First-principles data

Within LAK, Ru3IrO8 (Cmmm) (-2% biaxial strain in the (010) plane) is found to have a density of states within about 0.4 eV of the Fermi energy of 0.478 states/eV per atom, a strain energy per atom of 19.27 meV per atom and an average in-plane stress (σxx + σyy)/2 (tensile > 0) of -14.30 GPa. MnCoNi2 (Pmmm) (-1.2% uniaxial strain along [100]) was studied in WC, where its density of states within about 0.4 eV of the Fermi energy equals 1.240 states/eV per atom and its largest single-site spin moment (m_max) equals 2.749 Bohr magnetons. SbB5P6 (P-62m) (at 2 GPa) was studied in GFN1-xTB (tight binding), where its density of states within about 0.4 eV of the Fermi energy equals 0.329 states/eV per atom. Hf3Zr4C2N5 (I4mm) was studied in DFT (PBE), where its density of states within about 0.4 eV of the Fermi energy equals 0.260 states/eV per atom. ZrNb5N6 (Cmmm) was studied in DFT (PBE), where its density of states within about 0.4 eV of the Fermi energy equals 0.462 states/eV per atom. PtSSe (P3m1) (P3m1 order with 60% unlike pairs) was studied in DFT (LDA), where its density of states within about 0.4 eV of the Fermi energy equals 0.213 states/eV per atom. Within DFT (PBE), LaMn4Al8 (I4/mmm) is found to have a density of states within about 0.4 eV of the Fermi energy of 0.676 states/eV per atom, a spin polarization ratio near the Fermi energy of -18.42 % and a largest single-site spin moment (m_max) of 2.225 Bohr magnetons. Within DFT (r2SCAN), Ti3Nb3Al2C4 (P-3m1) (+2% biaxial strain in the (0001) plane, other dimensions held) is found to have a density of states within about 0.4 eV of the Fermi energy of 0.317 states/eV per atom, a strain energy per atom of 14.50 meV per atom and an average in-plane stress (σxx + σyy)/2 (tensile > 0) of 8.750 GPa.